Computed values

With transition-state theory on r2SCAN+rVV10, we obtain for the reaction F* + H* → HF(g) (recombinative desorption) at facing atoms of two dimer rows (Ge-F and Ge-H) on otherwise hydrogen-terminated Si(001)-2×1 surface (A_cell = 2.36 nm²) (remark: this method missed its lab check on barriers; a state with two lone dangling bonds may have a lower, spin-polarized form) a log10 of the barrier-crossing rate constant (k in s⁻¹) at 400 °C of -1.8, a log10 of the barrier-crossing rate constant (k in s⁻¹) at 600 °C of 1.7, a log10 of the barrier-crossing rate constant (k in s⁻¹) at 800 °C of 3.9 and a log10 of the barrier-crossing rate constant (k in s⁻¹) at 1000 °C of 5.4.
Calculations on the reaction N-H* + SiHMe(OEt)2 → N-SiHMe(OEt)* + EtOH (first ligand exchange) on β-Si3N4(0001) (NH2: 6.0/nm², NH: 6.0/nm²) (A_cell = 1.50 nm²) with transition-state theory on HSE06-D3(BJ)//r2SCAN+rVV10 with a CCSD(T) cluster correction (remark: r2SCAN+rVV10 missed its lab check on barriers; a higher saddle may lie on the way) yield a log10 of the rate constant (s⁻¹) for reaction from the adsorbed state at 100 °C of -6.3, a log10 of the rate constant (s⁻¹) for reaction from the adsorbed state at 200 °C of -2.5, a log10 of the rate constant (s⁻¹) for reaction from the adsorbed state at 300 °C of 0.0 and a log10 of the rate constant (s⁻¹) for reaction from the adsorbed state at 400 °C of 1.7.
Calculations on the reaction O-H* + SiMe(OMe)3 + H2O → O-SiMe(OMe)2* + MeOH + H2O (first ligand exchange) on α-cristobalite SiO2(101) with a single-silanol density of 4.9 nm⁻² (A_cell = 1.63 nm²) with transition-state theory on HSE06-D3(BJ)//r2SCAN+rVV10 with a CCSD(T) cluster correction (remark: r2SCAN+rVV10 missed its lab check on barriers) yield a log10 of the rate constant (s⁻¹) for reaction from the adsorbed state at 100 °C of -7.6, a log10 of the rate constant (s⁻¹) for reaction from the adsorbed state at 200 °C of -3.7, a log10 of the rate constant (s⁻¹) for reaction from the adsorbed state at 300 °C of -1.2 and a log10 of the rate constant (s⁻¹) for reaction from the adsorbed state at 400 °C of 0.6.
With transition-state theory on ωB97M-V//r2SCAN+rVV10 with a CCSD(T) cluster correction, we obtain for the reaction Ge-H* + ZnEt2 → Ge-Et* + ZnHEt (ligand's swap with surface hydrogen) on H-passivated Ge(100)-(2×1), each dimer atom bonded to one H (in-plane supercell area 1.28 nm²) (remark: not checked against measurements) a log10 of the rate constant in s⁻¹ from the adsorbed state at 100 °C of -10.0, a log10 of the rate constant in s⁻¹ from the adsorbed state at 200 °C of -5.3, a log10 of the rate constant in s⁻¹ from the adsorbed state at 300 °C of -2.3 and a log10 of the rate constant in s⁻¹ from the adsorbed state at 400 °C of -0.1.
With transition-state theory on HSE06-D3(BJ)//r2SCAN+rVV10, we obtain for the reaction O-Ti(OiPr)3* + H2O → O-Ti(OH)(OiPr)2* + iPrOH (co-reactant's ligand exchange; following O-H* + Ti(OiPr)4 → O-Ti(OiPr)3* + iPrOH; the grafted Ti is bonded to one O and two OH of the surface) on hydroxylated α-Al2O3(0001), with 15.3 bridging OH per nm² (1.37 nm² cell) (remark: r2SCAN+rVV10 missed its lab check on barriers) a log10 of the rate constant (s⁻¹) for reaction from the adsorbed state at 300 °C of 2.3 and a log10 of the rate constant (s⁻¹) for reaction from the adsorbed state at 400 °C of 3.8.
With transition-state theory on ωB97M-V//r2SCAN+rVV10 with a CCSD(T) cluster correction, we obtain for the reaction Ge2H6(g) + H* → GeH3* + GeH4(g) (exchange with a surface group; the molecule's Ge atom gives one of its own H atoms to the leaving group, and takes the surface's) at a surface Si atom that is rebonded to a step on H-passivated Si(001)-(2×1) with rebonded SB step edges (in-plane supercell area 4.73 nm²) (remark: not checked against measurements) a log10 of the rate constant in s⁻¹ from the adsorbed state at 800 °C of 5.6 and a log10 of the rate constant in s⁻¹ from the adsorbed state at 1000 °C of 6.9.